Within DFT (PBEsol), Cd₃SSe₂ (Immm, #71) is found to have a volume per atom of 21.5 Å³/atom.
Mg5Zn3Se6Te2 (P1) (P1 order with 50% unlike pairs) was studied in DFT-LDA, where its volume per atom equals 25.5 Å³/atom.
Within PET-OMat-S (machine-learned potential), Sr₂PdTeO₆ (I4/m, #87) is found to have a volume per atom of 13.8 Å³/atom.
TaNbVSi₆ (P2, #3) was studied in PET-OMat-S (machine-learned potential), where its volume per atom equals 14.2 Å³/atom.